First-principles data

Task: estimate the r2SCAN+rVV10 result for Y4IrTe2S [P2/m].
Answer: zz component of the Ir electric-field-gradient tensor in its principal axis system -28.8 ×10²¹ V/m², asymmetry parameter of the electric field gradient at Ir 0.29, magnitude of e²qQ/h at the Ir site 568 MHz and highest-frequency Ir NQR line 288 MHz

Q: What does r2SCAN+rVV10 with HSE06 band edges give for orthorhombic FeSe2 (001) on top of orthorhombic BaPdS2 (110)?
A: The valence band discontinuity ΔE_v (positive if higher in the film) is 0.34 eV and the conduction band discontinuity ΔE_c (positive if higher in the film) is 0.69 eV.

Q: What does r2SCAN+rVV10 give for F-43m AlSb(110) on I-42d SiO2(100)?
A: The ideal work of separation is 0.71 J/m^2 and the dipole potential step across the interface is -0.69 eV.

Q: What does r²SCAN give for Cu2PtSn [Pmmn]?
A: The zz component of the Pt electric-field-gradient tensor in its principal axis system is -7.22 ×10²¹ V/m² and the asymmetry parameter of the electric field gradient at Pt is 0.57.

Task: estimate the r2SCAN+rVV10 result for Pb4Bi2Te2Se5 [R-3m].
Answer: zz component of the Bi electric-field-gradient tensor in its principal axis system 0.006 ×10²¹ V/m², magnitude of e²qQ/h at the Bi site 0.063 MHz and highest-frequency Bi NQR line 0.011 MHz

Task: estimate the r²SCAN result for Ir-193 Mossbauer data on LaCoIrGe2 [I-4m2].
Answer: QS(Ir) -0.25 mm/s, zz component of the Ir electric-field-gradient tensor in its principal axis system -1.61 ×10²¹ V/m² and asymmetry parameter of the electric field gradient at Ir 0.03

Q: What does r2SCAN+SOC give for VPd9Sn2 [P4/mmm]?
A: The orbital moment μ_L of V for spins parallel to the c axis is 0.000 μB and the orbital contribution to the V magnetic moment with spins oriented along the a axis is 0.010 μB.

Task: estimate the r2SCAN+SOC result for Ta2Fe [I4/mmm].
Answer: orbital moment μ_L of Ta for spins parallel to the c axis -0.045 μB and orbital contribution to the Ta magnetic moment with spins oriented along the a axis -0.038 μB

Q: What does r²SCAN give for CdZnS2 [Cm]?
A: The u_rms(Cd) along a at 298 K is 0.126 Å, the root-mean-square displacement of cadmium atoms along b at 298 K is 0.125 Å, the 298 K rms displacement ⟨u_c²⟩^(1/2) of cadmium atoms is 0.121 Å, the u_rms(Zn) along a at 298 K is 0.110 Å, the root-mean-square displacement of zinc atoms along b at 298 K is 0.114 Å and the 298 K rms displacement ⟨u_c²⟩^(1/2) of zinc atoms is 0.114 Å.

Task: estimate the r2SCAN+rVV10 with HSE06 band edges result for face-centered cubic Pt (111) on a rhombohedral Sb2TeSe2 (0001) substrate (remark: this method failed a lab check: a barrier's change between two metals on one substrate).
Answer: electron barrier height -0.03 eV and hole barrier height 0.36 eV

Task: estimate the r2SCAN+SOC result for MgV(CO3)2 [R-3].
Answer: orbital moment of V with magnetisation in the [1 0.52 0.10] direction -0.027 μB

Task: estimate the r2SCAN+rVV10 and PBEsol+U result for BaFe2Se3 [Pm].
Answer: largest ω_LO among the polar modes 302 cm^-1